Simulation summary

[DFT-HSE06] Ag1 F6 Fr2 Ga1 (space group Fm-3m, #225), +1.5% biaxial strain in the (111) plane (remark: without LO-TO splitting): highest Γ-point phonon frequency = 492 cm⁻¹